Relaxed structures from a DFT study of interstitial O near the interface of SiO2 on the polar faces of 4H-SiC

They can include metastable forms and reference structures, such as a clean host or a free molecule. Learned potentials proposed many of the starting structures, and made any amorphous part.

A periodic cell (C91H8O64Si120, charge -1, net moment 1 μB), relaxed in r2SCAN:
283
Lattice="11.0972 0 0 -0.4268 11.089 0 -0.8096 0.6209 25.9901" pbc="T T T"
C 4.054 4.638 0.498
C 4.926 1.637 0.637
C 3.162 7.627 0.618
C 10.841 0.115 0.749
C 7.952 1.045 0.727
C 1.877 2.385 0.747
C 0.963 5.304 0.717
C 6.15 6.866 0.691
C 8.267 9.031 0.692
C 2.309 10.563 0.745
C 10.005 3.054 0.773
C 7.024 3.892 0.768
C 9.176 6.069 0.8
C 0.173 8.292 0.791
C 5.296 9.818 0.771
Si 3.618 2.901 1.223
Si 2.745 5.855 1.162
Si 6.587 2.178 1.34
Si 5.73 5.133 1.286
Si 7.845 7.324 1.341
Si 4.869 8.088 1.323
Si 1.886 8.82 1.33
Si 7.025 10.324 1.261
Si 4.025 11.045 1.35
Si 1.45 0.664 1.366
Si 0.596 3.582 1.373
Si 8.729 4.32 1.379
Si -0.235 6.587 1.424
Si 9.973 9.503 1.366
Si 9.624 1.368 1.484
C 2.738 5.845 3.117
C 1.456 0.672 3.246
C 6.584 2.155 3.226
C 3.608 2.902 3.151
C 5.718 5.114 3.186
C 7.865 7.321 3.223
C 4.867 8.074 3.207
C 1.893 8.808 3.218
C 9.987 9.525 3.247
C 7.023 10.315 3.183
C 4.024 11.039 3.228
C 9.59 1.392 3.32
C 0.606 3.612 3.252
C 8.725 4.359 3.253
C -0.234 6.574 3.277
Si 3.173 1.181 3.844
Si 5.298 3.39 3.835
Si 2.326 4.127 3.815
Si 7.427 5.597 3.85
Si 4.437 6.342 3.817
Si 1.482 7.075 3.843
Si 6.581 8.573 3.829
Si 6.159 0.433 3.853
Si 0.198 1.899 3.913
Si 8.287 2.637 3.886
Si 10.432 4.847 3.887
Si 9.57 7.807 3.881
Si 3.594 9.309 3.854
Si 0.607 10.029 3.868
Si 8.716 10.757 3.893
C 6.157 0.424 5.745
C 3.169 1.174 5.742
C 5.298 3.384 5.733
C 2.323 4.126 5.727
C 7.429 5.598 5.741
C 4.44 6.344 5.719
C 1.474 7.077 5.738
C 6.579 8.568 5.728
C 3.592 9.307 5.746
C 0.186 1.901 5.787
C 8.284 2.638 5.767
C 10.426 4.853 5.766
C 9.57 7.811 5.761
C 0.607 10.033 5.759
C 8.713 10.764 5.774
Si 1.468 0.671 6.394
Si 9.567 1.407 6.396
Si 6.572 2.146 6.38
Si 3.597 2.893 6.376
Si 0.618 3.63 6.389
Si 8.713 4.366 6.381
Si 5.717 5.111 6.362
Si 2.744 5.848 6.373
Si -0.237 6.581 6.376
Si 7.854 7.328 6.366
Si 4.87 8.07 6.361
Si 1.89 8.802 6.381
Si 9.998 9.536 6.393
Si 7.002 10.283 6.389
Si 4.022 11.031 6.381
C 5.713 5.111 8.244
C 7.851 7.333 8.241
C 4.868 8.072 8.247
C 1.464 0.672 8.276
C 9.565 1.41 8.272
C 6.569 2.141 8.262
C 3.595 2.885 8.265
C 0.614 3.63 8.271
C 8.713 4.366 8.257
C 2.735 5.848 8.26
C -0.241 6.584 8.253
C 1.886 8.801 8.267
C 9.997 9.54 8.272
C 7 10.288 8.272
C 4.019 11.029 8.272
Si 7.858 0.925 8.917
Si 4.871 1.66 8.936
Si 1.892 2.401 8.916
Si 10.002 3.132 8.904
Si 6.991 3.868 8.87
Si 4.006 4.61 8.897
Si 1.031 5.352 8.913
Si 9.139 6.105 8.867
Si 6.143 6.84 8.88
Si 3.169 7.571 8.904
Si 0.178 8.301 8.906
Si 8.281 9.055 8.897
Si 5.293 9.792 8.909
Si 2.317 10.526 8.909
Si -0.677 11.27 8.904
C 6.979 3.864 10.732
C 9.129 6.111 10.73
C 7.865 0.93 10.815
C 1.891 2.402 10.807
C 9.999 3.136 10.795
C 3.992 4.608 10.778
C 1.025 5.348 10.81
C 6.136 6.843 10.759
C 3.17 7.574 10.8
C 0.172 8.289 10.796
C 8.278 9.059 10.78
C 5.294 9.796 10.803
C 2.314 10.525 10.792
C -0.677 11.273 10.784
C 4.874 1.659 10.859
Si 8.679 4.389 11.313
Si 1.46 0.673 11.406
Si 5.707 5.104 11.355
Si 2.735 5.85 11.437
Si -0.279 6.553 11.433
Si 7.844 7.326 11.387
Si 4.877 8.076 11.446
Si 1.879 8.8 11.419
Si 9.996 9.542 11.397
Si 7.002 10.291 11.432
Si 9.576 1.414 11.454
Si 6.603 2.168 11.475
Si 3.585 2.902 11.485
Si 0.609 3.623 11.462
Si 4.011 11.007 11.472
C 8.63 4.426 13.114
C 5.691 5.101 13.177
C 1.47 0.666 13.257
C 2.738 5.87 13.323
C -0.306 6.51 13.345
C 7.84 7.323 13.253
C 1.862 8.796 13.29
C 10.002 9.536 13.262
C 7.002 10.301 13.313
C 9.6 1.411 13.378
C 6.633 2.175 13.405
C 3.585 2.91 13.423
C 0.612 3.609 13.373
C 4.886 8.083 13.364
C 4.011 10.99 13.385
Si 3.157 1.151 13.945
Si 10.274 4.72 13.938
Si 7.357 5.599 13.861
Si 4.485 6.328 13.887
Si 1.402 7.073 13.907
Si 9.549 7.793 13.852
Si 0.603 10.037 13.885
Si 8.722 10.762 13.915
Si 6.156 0.439 13.965
Si 0.226 1.87 13.986
Si 8.418 2.787 13.974
Si 5.338 3.425 13.956
Si 2.29 4.192 14.036
Si 6.619 8.564 13.95
Si 3.542 9.233 14.018
C 9.434 3.716 15.336
H 1.282 7.142 15.357
O 7.128 5.517 15.453
O 4.7 6.238 15.492
O 9.485 7.941 15.477
O 0.669 10.204 15.531
O 6.06 0.415 15.583
O 2.963 1.021 15.576
O 0.437 1.643 15.643
O 5.479 3.615 15.56
O 6.941 8.624 15.581
O 3.339 8.994 15.639
O 8.728 10.524 15.551
O 2.156 4.462 15.655
Si 8.445 9.015 16.126
Si 1.542 0.539 16.212
Si 5.635 5.104 16.331
H 9.329 3.88 16.399
Si 6.225 0.75 17.14
H 10.384 1.752 17.103
Si 2.695 5.154 17.053
O 2.501 6.775 17.065
Si 3.13 8.259 17.09
O 7.441 1.798 17.315
O 4.2 4.721 17.343
O 4.88 1.428 17.744
O 6.43 5.397 17.748
O 8.731 8.957 17.691
O 4.598 8.213 17.75
O 1.238 11.509 17.814
O 6.12 10.426 17.883
O 10.002 1.524 17.962
O 2.151 9.124 18.066
O 1.75 4.612 18.276
Si 8.591 2.152 18.395
O 8.718 3.763 18.576
Si 5.605 9.085 18.639
O 8.954 6.484 18.73
Si 8.396 7.987 18.939
Si 1.517 10.338 18.928
Si 4.606 2.226 19.133
O 6.793 8.096 19.098
Si 5.864 5.061 19.235
O 3.046 2.59 19.321
O 5.551 3.477 19.394
Si 8.65 5.09 19.514
Si 1.972 3.749 19.619
O 0.103 10.025 19.644
O 8.151 1.42 19.776
H 4.8 5.911 19.766
O 4.846 9.556 19.974
O 0.56 3.104 20.11
O 7.193 5.242 20.193
O 2.526 10.707 20.167
O 5.031 1.17 20.284
O 9.082 8.601 20.258
O 9.773 4.896 20.668
Si 4.083 10.786 20.657
Si -0.977 9.701 20.799
O 2.491 4.669 20.889
Si -0.491 3.634 21.237
Si 8.697 1.169 21.266
O 9.278 10.985 21.313
O 9.586 2.467 21.677
O 1.066 6.706 21.745
O -0.21 9.035 22.069
O 7.391 0.954 22.232
Si 1.673 5.253 22.159
O 4.544 10.684 22.215
O 0.434 4.22 22.464
Si 0.201 7.641 22.741
Si 5.643 11.543 23.055
O 9.969 6.804 23.193
O 2.526 5.524 23.514
O 5.229 1.582 23.826
O 1.137 7.915 24.045
O 8.826 4.467 24.092
O 4.104 3.706 24.221
O 9.753 2.036 24.303
O 5.079 5.993 24.31
O 3.931 8.186 24.263
O 6.671 8.253 24.274
O 2.38 10.117 24.326
O 8.71 10.373 24.328
O 6.162 10.666 24.302
O -0.005 11.25 24.323
O 2.625 1.584 24.356
Si 9.588 5.884 24.457
Si 3.674 5.183 24.602
Si 4.077 2.208 24.739
Si 5.316 7.518 24.813
Si 2.434 8.561 24.757
Si 7.311 9.677 24.828
Si 1.495 11.323 24.892
Si 9.626 11.632 24.874
Si 8.791 3.128 25.034
O 7.438 2.148 25.319
O -0.1 5.664 25.278
O 8.546 6.771 25.341
H 0.985 3.02 25.641
H 6.246 4.5 25.664
H -0.657 8.865 25.686
H 4.457 10.45 25.668

A periodic cell (C91H8O64Si120, charge -2), relaxed in r2SCAN:
283
Lattice="11.0972 0 0 -0.4268 11.089 0 -0.8096 0.6209 25.9901" pbc="T T T"
C 4.059 4.635 0.497
C 4.933 1.634 0.642
C 3.168 7.627 0.618
C 7.961 1.043 0.73
C 0.972 5.303 0.723
C 6.157 6.864 0.692
C 8.275 9.029 0.695
C 10.85 0.113 0.76
C 1.885 2.384 0.754
C 10.013 3.055 0.781
C 7.034 3.893 0.769
C 9.184 6.07 0.807
C 0.183 8.291 0.795
C 5.302 9.818 0.778
C 2.317 10.563 0.753
Si 3.626 2.899 1.233
Si 2.753 5.855 1.169
Si 6.597 2.178 1.345
Si 5.737 5.131 1.291
Si 7.853 7.323 1.349
Si 4.876 8.087 1.33
Si 1.895 8.82 1.341
Si 7.033 10.323 1.27
Si 1.459 0.664 1.379
Si 0.606 3.581 1.383
Si 8.738 4.321 1.388
Si -0.225 6.588 1.433
Si 9.983 9.501 1.376
Si 4.033 11.044 1.362
Si 9.633 1.367 1.493
C 2.752 5.848 3.118
C 6.597 2.156 3.227
C 3.622 2.903 3.156
C 5.73 5.116 3.186
C 7.878 7.323 3.227
C 4.879 8.075 3.209
C 1.907 8.809 3.224
C 7.037 10.316 3.184
C 4.036 11.04 3.235
C 1.47 0.673 3.254
C 9.605 1.392 3.322
C 0.621 3.614 3.256
C 8.738 4.362 3.256
C -0.219 6.576 3.282
C 10.002 9.524 3.252
Si 5.312 3.392 3.844
Si 2.343 4.132 3.824
Si 4.45 6.345 3.826
Si 6.593 8.575 3.838
Si 6.173 0.434 3.862
Si 3.187 1.183 3.859
Si 0.213 1.9 3.923
Si 8.302 2.638 3.89
Si 10.448 4.849 3.895
Si 7.44 5.599 3.856
Si 1.5 7.077 3.855
Si 9.584 7.808 3.892
Si 3.609 9.311 3.868
Si 0.622 10.031 3.884
Si 8.73 10.755 3.899
C 6.175 0.425 5.745
C 5.317 3.389 5.736
C 2.346 4.136 5.728
C 7.445 5.602 5.74
C 4.457 6.349 5.722
C 1.498 7.081 5.744
C 6.593 8.571 5.729
C 3.188 1.181 5.753
C 0.207 1.905 5.79
C 8.305 2.639 5.761
C 10.449 4.857 5.766
C 9.589 7.814 5.768
C 3.612 9.31 5.754
C 0.628 10.037 5.771
C 8.731 10.762 5.772
Si 1.488 0.677 6.415
Si 9.586 1.403 6.394
Si 6.593 2.147 6.38
Si 3.615 2.904 6.393
Si 0.646 3.637 6.393
Si 8.733 4.369 6.38
Si 5.732 5.119 6.371
Si 2.767 5.853 6.397
Si -0.21 6.587 6.384
Si 7.868 7.334 6.372
Si 4.887 8.072 6.38
Si 1.914 8.806 6.403
Si 10.017 9.54 6.41
Si 7.021 10.285 6.398
Si 4.041 11.034 6.398
C 6.593 2.143 8.246
C 8.739 4.37 8.245
C 5.731 5.125 8.244
C 7.866 7.342 8.237
C 1.487 0.682 8.291
C 9.587 1.402 8.256
C 3.615 2.903 8.276
C 0.653 3.639 8.262
C 2.765 5.856 8.286
C -0.204 6.594 8.251
C 4.889 8.071 8.261
C 1.915 8.808 8.282
C 10.021 9.546 8.282
C 7.024 10.29 8.273
C 4.042 11.033 8.279
Si 6.999 3.874 8.847
Si 9.17 6.128 8.841
Si 7.88 0.928 8.919
Si 4.891 1.675 8.934
Si 1.919 2.41 8.949
Si 10.048 3.118 8.864
Si 4.038 4.621 8.942
Si 1.061 5.357 8.935
Si 6.165 6.845 8.912
Si 3.194 7.581 8.949
Si 0.209 8.314 8.926
Si 8.305 9.057 8.913
Si 5.318 9.789 8.925
Si 2.337 10.535 8.938
Si -0.652 11.278 8.929
C 10.059 3.107 10.714
C 6.995 3.872 10.688
C 9.172 6.137 10.679
C 7.886 0.933 10.811
C 4.896 1.687 10.819
C 1.919 2.417 10.844
C 4.042 4.622 10.837
C 1.059 5.352 10.834
C 6.164 6.85 10.8
C 3.195 7.586 10.849
C 0.207 8.311 10.805
C 8.307 9.055 10.792
C 5.326 9.789 10.798
C 2.34 10.54 10.809
C -0.652 11.287 10.809
Si 8.742 4.372 11.115
Si 6.612 2.18 11.444
Si 5.772 5.113 11.421
Si -0.244 6.577 11.424
Si 7.884 7.313 11.406
Si 10.022 9.556 11.418
Si 7.025 10.286 11.439
Si 4.057 11.037 11.449
Si 1.496 0.685 11.471
Si 9.592 1.433 11.462
Si 3.618 2.899 11.544
Si 0.616 3.625 11.486
Si 2.773 5.858 11.497
Si 4.897 8.094 11.529
Si 1.909 8.826 11.486
C 8.753 4.361 12.834
C 1.483 0.678 13.315
C 5.817 5.101 13.297
C -0.274 6.547 13.315
C 7.905 7.283 13.294
C 1.856 8.821 13.349
C 10.005 9.567 13.274
C 7.039 10.282 13.313
C 4.115 11.046 13.253
C 9.577 1.461 13.41
C 6.644 2.2 13.36
C 0.571 3.623 13.428
C 2.781 5.862 13.392
C 3.607 2.903 13.468
C 4.903 8.098 13.456
Si 7.637 5.451 13.809
Si 6.174 0.439 13.895
Si 8.362 2.89 13.87
Si 5.343 3.407 13.949
Si 10.212 4.804 13.865
Si 9.599 7.826 13.851
Si 0.596 10.069 13.94
Si 8.724 10.786 13.928
Si 0.211 1.866 14.03
Si 4.541 6.34 13.974
Si 1.438 7.093 13.952
Si 6.639 8.539 13.966
Si 2.277 4.156 14.062
Si 3.211 1.016 14.179
Si 3.461 9.395 14.248
C 8.726 4.413 15.152
O 2.931 10.683 15.238
H 1.2 7.077 15.394
O 6.094 0.436 15.53
O 9.535 7.955 15.486
O 2.608 1.713 15.627
O 5.547 3.558 15.595
O 4.775 6.076 15.599
O 3.318 8.349 15.619
O 6.981 8.561 15.607
O 0.488 10.294 15.575
O 8.69 10.533 15.566
O 0.188 1.614 15.69
O 1.969 4.493 15.665
Si 8.479 9.018 16.121
Si 1.504 0.633 16.202
H 8.706 4.442 16.238
Si 5.168 4.816 16.529
Si 6.177 0.69 17.098
H 10.313 1.568 17.058
Si 2.376 4.984 17.142
Si 3.027 8.052 17.159
O 7.401 1.719 17.343
O 2.366 6.578 17.345
O 3.871 4.423 17.427
O 4.847 1.409 17.717
O 6.252 5.203 17.671
O 8.756 8.949 17.696
O 5.987 10.335 17.827
O 1.255 11.497 17.812
O 4.471 8.078 17.903
O 9.975 1.451 17.97
O 2.038 9.029 18.017
O 1.469 4.348 18.334
Si 8.576 2.095 18.376
O 8.709 3.721 18.499
Si 5.555 8.993 18.635
O 8.956 6.44 18.693
Si 8.398 7.954 18.907
Si 1.492 10.284 18.869
O 6.788 8.012 19.013
Si 4.57 2.136 19.138
Si 5.877 4.964 19.258
O 3.014 2.483 19.397
O 5.494 3.407 19.44
Si 8.698 5.025 19.456
O 0.085 10.015 19.636
Si 1.87 3.565 19.691
O 8.128 1.439 19.795
H 4.828 5.85 19.757
O 4.941 9.48 20.045
O 7.232 5.175 20.132
O 2.551 10.581 20.104
O 9.064 8.555 20.248
O 5.037 1.07 20.257
O 0.525 2.869 20.281
O 9.809 4.801 20.613
Si 4.084 10.692 20.647
Si -0.997 9.675 20.775
O 2.393 4.584 20.886
Si 8.649 1.129 21.276
Si -0.538 3.544 21.31
O 9.242 10.954 21.294
O 1.049 6.67 21.748
O 9.484 2.439 21.766
O -0.226 9.014 22.05
O 7.336 0.88 22.219
Si 1.625 5.208 22.169
O 4.48 10.643 22.231
O 0.369 4.203 22.514
Si 0.199 7.631 22.736
Si 5.595 11.492 23.057
O 9.967 6.798 23.197
O 2.515 5.476 23.504
O 5.209 1.552 23.828
O 1.15 7.914 24.027
O 8.828 4.467 24.1
O 4.13 3.699 24.228
O 9.779 2.045 24.33
O 5.067 5.996 24.3
O 3.936 8.191 24.264
O 6.68 8.241 24.276
O 2.38 10.12 24.332
O 8.695 10.392 24.329
O 6.136 10.636 24.311
O -0.005 11.237 24.332
O 2.615 1.591 24.367
Si 9.594 5.881 24.466
Si 3.671 5.171 24.601
Si 4.076 2.201 24.75
Si 5.317 7.516 24.816
Si 2.438 8.564 24.759
Si 7.308 9.673 24.834
Si 1.495 11.324 24.904
Si 9.63 11.632 24.889
Si 8.799 3.129 25.047
O 7.447 2.145 25.319
O -0.09 5.668 25.281
O 8.556 6.772 25.348
H 0.993 3.017 25.649
H 6.256 4.501 25.665
H -0.646 8.864 25.69
H 4.46 10.451 25.676

A periodic cell (C91H8O64Si120, charge -1, net moment 1 μB), relaxed in r2SCAN:
283
Lattice="11.0972 0 0 -0.4268 11.089 0 -0.8096 0.6209 25.9901" pbc="T T T"
C 4.057 4.64 0.492
C 4.928 1.639 0.641
C 3.166 7.632 0.616
C 7.958 1.047 0.728
C 0.969 5.307 0.721
C 6.155 6.87 0.69
C 8.274 9.032 0.697
C 10.848 0.116 0.76
C 1.882 2.389 0.751
C 10.009 3.059 0.779
C 7.031 3.897 0.767
C 9.182 6.074 0.806
C 0.181 8.296 0.794
C 5.299 9.823 0.777
C 2.314 10.568 0.751
Si 3.622 2.905 1.228
Si 2.751 5.86 1.163
Si 6.594 2.183 1.341
Si 5.735 5.137 1.285
Si 7.851 7.327 1.346
Si 4.874 8.092 1.325
Si 1.893 8.826 1.336
Si 7.03 10.327 1.265
Si 1.456 0.669 1.375
Si 0.602 3.586 1.378
Si 8.735 4.326 1.384
Si -0.227 6.593 1.429
Si 9.981 9.505 1.374
Si 4.03 11.05 1.358
Si 9.63 1.371 1.49
C 2.751 5.854 3.115
C 6.595 2.162 3.225
C 3.62 2.91 3.153
C 5.728 5.123 3.183
C 7.876 7.329 3.226
C 4.878 8.082 3.207
C 1.905 8.815 3.223
C 7.035 10.322 3.183
C 4.035 11.046 3.233
C 1.469 0.678 3.252
C 9.604 1.398 3.321
C 0.619 3.619 3.253
C 8.736 4.368 3.254
C -0.221 6.583 3.281
C 10.001 9.53 3.252
Si 5.311 3.399 3.836
Si 2.34 4.139 3.816
Si 4.449 6.351 3.819
Si 1.498 7.083 3.848
Si 6.592 8.581 3.832
Si 6.172 0.44 3.855
Si 3.185 1.19 3.852
Si 0.212 1.907 3.917
Si 8.302 2.644 3.883
Si 10.447 4.855 3.888
Si 7.438 5.605 3.851
Si 9.582 7.814 3.887
Si 3.607 9.317 3.861
Si 0.621 10.037 3.878
Si 8.728 10.761 3.894
C 6.175 0.432 5.743
C 5.317 3.398 5.732
C 2.344 4.144 5.722
C 7.445 5.61 5.739
C 4.456 6.357 5.72
C 1.497 7.088 5.741
C 6.592 8.579 5.728
C 3.188 1.189 5.75
C 0.207 1.912 5.787
C 8.306 2.647 5.757
C 10.448 4.865 5.763
C 9.587 7.821 5.767
C 3.611 9.318 5.751
C 0.627 10.044 5.769
C 8.73 10.769 5.771
Si 1.488 0.684 6.405
Si 9.586 1.41 6.387
Si 6.595 2.157 6.367
Si 3.613 2.913 6.379
Si 0.645 3.644 6.384
Si 8.733 4.377 6.371
Si 5.732 5.128 6.363
Si 2.766 5.861 6.386
Si -0.211 6.594 6.376
Si 7.866 7.343 6.366
Si 4.886 8.08 6.371
Si 1.913 8.812 6.393
Si 10.016 9.547 6.402
Si 7.021 10.293 6.391
Si 4.041 11.041 6.388
C 6.599 2.155 8.236
C 8.74 4.38 8.241
C 5.73 5.136 8.243
C -0.205 6.602 8.247
C 7.864 7.353 8.238
C 1.489 0.689 8.289
C 9.588 1.41 8.254
C 3.613 2.915 8.264
C 0.653 3.646 8.258
C 2.764 5.864 8.282
C 4.888 8.08 8.26
C 1.915 8.814 8.278
C 10.021 9.555 8.281
C 7.025 10.299 8.274
C 4.043 11.043 8.278
Si 7.001 3.886 8.837
Si 9.167 6.137 8.83
Si 7.882 0.939 8.911
Si 4.895 1.696 8.905
Si 1.921 2.418 8.936
Si 10.048 3.127 8.855
Si 4.038 4.63 8.93
Si 1.06 5.364 8.922
Si 6.164 6.856 8.906
Si 3.194 7.587 8.935
Si 0.208 8.322 8.914
Si 8.307 9.067 8.909
Si 5.322 9.797 8.913
Si 2.336 10.539 8.923
Si -0.651 11.286 8.921
C 10.06 3.117 10.711
C 6.998 3.889 10.681
C 9.164 6.149 10.672
C 7.889 0.945 10.812
C 4.905 1.72 10.786
C 1.924 2.423 10.839
C 4.042 4.632 10.833
C 1.057 5.359 10.827
C 6.159 6.866 10.808
C 3.196 7.586 10.844
C 0.207 8.317 10.8
C 8.311 9.068 10.798
C 5.329 9.797 10.801
C 2.341 10.535 10.807
C -0.646 11.295 10.81
Si 8.744 4.384 11.106
Si 6.621 2.201 11.433
Si 5.773 5.122 11.411
Si -0.255 6.581 11.403
Si 7.882 7.327 11.403
Si 10.029 9.565 11.416
Si 7.031 10.301 11.439
Si 4.061 11.061 11.376
Si 1.503 0.69 11.454
Si 9.598 1.443 11.456
Si 3.62 2.913 11.533
Si 0.617 3.632 11.472
Si 2.769 5.858 11.485
Si 4.886 8.103 11.515
Si 1.908 8.812 11.469
C 8.757 4.378 12.827
C 4.218 11.381 13.125
C 1.519 0.669 13.307
C 5.82 5.111 13.294
C -0.306 6.538 13.291
C 7.89 7.303 13.298
C 1.834 8.751 13.343
C 10.03 9.574 13.285
C 7.051 10.297 13.323
C 9.598 1.468 13.417
C 6.686 2.25 13.356
C 0.576 3.628 13.419
C 2.772 5.858 13.389
C 3.602 2.925 13.479
C 4.88 8.104 13.491
Si 7.643 5.463 13.81
Si 6.254 0.513 13.908
Si 8.387 2.916 13.87
Si 10.21 4.808 13.856
Si 1.379 7.029 13.939
Si 9.593 7.833 13.853
Si 0.633 10.061 13.935
Si 8.748 10.792 13.935
Si 0.237 1.87 14.01
Si 5.354 3.418 13.957
Si 4.539 6.303 13.981
Si 6.644 8.564 13.989
Si 3.25 1.033 14.104
Si 2.277 4.164 14.055
Si 3.391 9.035 14.33
O 3.266 10.522 14.927
C 8.739 4.428 15.151
H 1.14 6.993 15.382
O 6.125 0.48 15.528
O 9.542 7.957 15.488
O 5.555 3.561 15.6
O 4.759 6.059 15.606
O 6.991 8.585 15.621
O 0.667 10.283 15.578
O 8.738 10.534 15.573
O 2.761 1.468 15.664
O 0.264 1.644 15.684
O 1.981 4.439 15.672
O 3.159 8.195 15.716
Si 8.495 9.023 16.137
H 8.722 4.457 16.237
Si 1.489 0.646 16.252
Si 5.159 4.804 16.55
Si 6.174 0.689 17.109
H 10.314 1.644 17.071
Si 2.349 4.906 17.173
Si 2.944 7.96 17.286
O 7.412 1.694 17.367
O 3.863 4.393 17.439
O 2.286 6.493 17.455
O 4.85 1.417 17.723
O 6.236 5.2 17.691
O 8.765 8.952 17.709
O 5.931 10.308 17.803
O 1.233 11.485 17.849
O 4.423 8.041 17.931
O 9.988 1.478 17.973
O 1.979 8.996 18.079
O 1.442 4.215 18.323
Si 8.579 2.1 18.397
O 8.694 3.728 18.497
Si 5.525 8.972 18.638
O 8.955 6.447 18.709
Si 8.386 7.957 18.921
Si 1.461 10.277 18.925
O 6.772 8.001 18.982
Si 4.581 2.12 19.161
Si 5.88 4.954 19.286
O 3.024 2.446 19.44
O 5.501 3.394 19.461
Si 8.705 5.026 19.467
Si 1.858 3.508 19.722
O 0.049 10.028 19.67
O 8.144 1.432 19.808
H 4.828 5.834 19.785
O 7.24 5.173 20.147
O 4.92 9.452 20.05
O 2.542 10.572 20.131
O 5.06 1.034 20.251
O 0.522 2.816 20.329
O 9.021 8.574 20.267
O 9.832 4.788 20.599
Si 4.082 10.672 20.666
Si 10.067 9.678 20.813
O 2.369 4.577 20.872
Si 8.636 1.136 21.304
Si -0.541 3.534 21.334
O 9.228 10.962 21.337
O 1.043 6.672 21.745
O 9.456 2.456 21.789
O -0.244 9.007 22.066
O 7.316 0.888 22.226
Si 1.619 5.21 22.168
O 4.479 10.627 22.243
O 0.366 4.205 22.526
Si 0.195 7.623 22.744
Si 5.585 11.489 23.072
O 9.963 6.789 23.194
O 2.521 5.479 23.491
O 5.193 1.549 23.829
O 1.151 7.91 24.029
O 8.82 4.468 24.099
O 4.13 3.702 24.225
O 9.776 2.047 24.332
O 5.067 6 24.296
O 3.935 8.196 24.262
O 6.679 8.245 24.273
O 2.375 10.124 24.328
O 8.692 10.394 24.329
O 6.133 10.64 24.323
O -0.01 11.238 24.33
O 2.605 1.598 24.367
Si 9.588 5.88 24.468
Si 3.672 5.175 24.595
Si 4.066 2.206 24.75
Si 5.316 7.52 24.813
Si 2.437 8.568 24.757
Si 7.308 9.674 24.837
Si 1.49 11.328 24.901
Si 9.627 11.634 24.889
Si 8.793 3.131 25.046
O 7.441 2.147 25.317
O -0.095 5.669 25.28
O 8.552 6.776 25.348
H 0.989 3.022 25.647
H 6.254 4.506 25.662
H -0.649 8.871 25.688
H 4.456 10.456 25.676
